Calculated properties

GGA-PBEsol predicts that HgK₂Se₄Ti (I-42m) has a C13 of 13.04 GPa, a C33 of 66.25 GPa, a C44 of 12.17 GPa, a VRH Poisson's ratio of 0.274, a longitudinal sound speed in the polycrystalline material of 2.950 km/s and a polycrystalline transverse sound velocity of 1.645 km/s. DD-PBE0 gives C₂HgN₂O₂ (C2/m) a theoretical lowest direct band-gap energy E_dir of 5.317 eV. MACE-MPA-0 (machine-learned potential) predicts that BaPt₄Y (F-43m) has a ΔH_f of -0.83 eV per atom. r²SCAN gives MgTiF6 (R-3) a C33 of 85.49 GPa, a C44 of 40.55 GPa, a VRH Poisson's ratio of -0.076, a longitudinal sound speed in the polycrystalline material of 4.461 km/s, a polycrystalline transverse sound velocity of 3.264 km/s and a θ_D from elastic constants of 443.3 K. GGA-PBEsol gives MnSe₂ (Cmmm) a net spin moment of 0.00 μB/atom. Measurements on MnSe2 (P-3m1) find a saturation moment per atom of 1.3 μB (monolayer, film, approximate, MBE-grown on GaSe-seeded GaAs). GGA-PBEsol predicts that Au₂GaY₄Zn (R-3m) has a density of states N(E) averaged over approximately E_F ± 0.2 eV of 0.819 states/eV per atom, a G_Hill of 29.04 GPa, a Hill Young's modulus E_H of 77.93 GPa, a C11 of 129.8 GPa, a C12 of 61.69 GPa and a C13 of 57.96 GPa. PET-OMat-S (machine-learned potential) gives N₂TaTi₂V (P4mm) a lowest zone-centre optic mode frequency (negative when imaginary) of 124.0 cm^-1. r²SCAN gives Ba2UCrO6 (Fm-3m) a net spin moment of 0.40 μB/atom. r²SCAN predicts that Co₅Fe (Cmmm) has an a-axis length of 3.509 angstrom, a cell length b of 10.68 angstrom, a unit-cell parameter c of 3.517 angstrom, a crystal density of 8.834 g/cm3 and a mean NN distance of 2.458 angstrom. HSE06@PBE predicts that Ag₂O₄PbSn (P-6m2) has a theoretical E_g of 0.75 eV. r²SCAN predicts that W3MoCu2Co10 (P4/mmm) (at 5 GPa) has a density of states N(E) averaged over approximately E_F ± 0.4 eV of 0.691 states/eV per atom and an electron spin polarization in an energy window around E_F of -21.53 %. r²SCAN predicts that Ag2ZnO4 (I41/a) has an a-axis length of 5.589 angstrom, a unit-cell parameter c of 10.37 angstrom, a crystal density of 7.075 g/cm3 and a mean NN distance of 2.010 angstrom. HSE predicts that Al₂Ga₃P₂Sb₃ (I-4m2) (in the unit cell of Ga₃Al₂As₂Sb₃) has a theoretical lowest direct band-gap energy E_dir of 0.852 eV. GGA-PBEsol predicts that LiNbRu₂ (Fm-3m) (in the unit cell of NbRu₂Zn) has a mean NN distance of 2.647 angstrom and a ⟨d_NN⟩ (Li site, 8-fold coordination) of 2.647 angstrom. MN15-L gives Co₂Fe₅Ni (F222) a net spin moment of 2.33 μB/atom. HSE predicts that AlCa₂O₆Ta (Fm-3m) has a crystal density of 5.653 g/cm3, a mean NN distance of 2.052 angstrom, an a-axis length of 7.670 angstrom and a ⟨d_NN⟩ (Ca site, 12-fold coordination) of 2.712 angstrom.